Within PBEsol, Zr3CN in R-3, No. 148 (uniaxial strain ε = -1.6% along [0001]) is found to have a density of electronic states g(E) within roughly 0.2 eV on either side of the Fermi level of 0.731 states/eV per atom, a strain energy per atom of 3.400 meV per atom and a uniaxial stress σ (positive in tension) of -4.668 GPa.

SnSi3C2Ge2 in Pmm2 (+1.2% biaxial strain in the (100) plane) was studied in PBE, where its density of electronic states g(E) within roughly 0.2 eV on either side of the Fermi level equals 0.222 states/eV per atom.

Within PBE, KTiPBr2 in P-6m2 (on the lattice of KHfPBr2) is found to have a density of electronic states g(E) within roughly 0.2 eV on either side of the Fermi level of 0.245 states/eV per atom.

Cd3PBi in Cmme, No. 67 was studied in PBE, where its density of electronic states g(E) within roughly 0.2 eV on either side of the Fermi level equals 0.364 states/eV per atom.

Within PBE, La2Ni2In in P4/mbm, No. 127 (sheared by +3.38% between the [100] and [001] axes) is found to have a density of electronic states g(E) within roughly 0.2 eV on either side of the Fermi level of 0.747 states/eV per atom, a strain energy per atom of 2.832 meV per atom and a shear stress τ of 1.226 GPa.

Ta3NbC4 in Pmmm, No. 47 (uniaxial strain ε = +1.5% along [001]) was studied in PBE (remark: doubtful: the k-mesh, or the interpolation on it, may be too coarse), where its density of electronic states g(E) within roughly 0.2 eV on either side of the Fermi level equals 0.320 states/eV per atom.

Within PBE, SiGa in P63mc, No. 186 is found to have a density of electronic states g(E) within roughly 0.2 eV on either side of the Fermi level of 0.428 states/eV per atom, a mean Fermi speed of 8.297 10⁵ m/s and a total energy with respect to the I-4m2 structure of 59.30 meV per atom.

SnSrTa2O6 in P4/mmm was studied in PBEsol, where its density of electronic states g(E) within roughly 0.2 eV on either side of the Fermi level equals 0.387 states/eV per atom.